Simulation summary

According to r²SCAN+DMFT at 600 K with a fixed double counting, LiMn₃S₆ (space group P3̄m1, No. 164) has a DMFT magnetic-ion character of the band-edge states (lesser of the two edge values, 0 if there is no gap or a broad band defines it) of 0.00 %.